Calculated properties

melt-quenched amorphous InGaZnO4 (quench rate 3 K/ps), O atom (bonded to 1 In, 1 Ga and 1 Zn at 1.82 to 2.09 Å), defect-free, quenched sample 5 by HSE06 on r²SCAN geometries (remark: such values missed their lab check; a learned potential made the glass) → quadrupole coupling C_Q of ¹⁷O 5.90 MHz
α-cristobalite SiO2(101) with 4.9 NH2 per nm², gain peak (mostly the twist of CH2 bonded to C and N) in the infrared difference spectrum (after less before, reacting groups only, field normal to the surface, 20 cm-1 line width) of the step N-H* + Hf(NEtMe)4 → N-Hf(NEtMe)3* + HNEtMe, 1.6 nm² cell by r²SCAN+rVV10 (remark: not checked against measurements; one of several forms of this termination; the product may have lower forms) → infrared intensity gained (per cell, as that of one line of the same height) 13 km/mol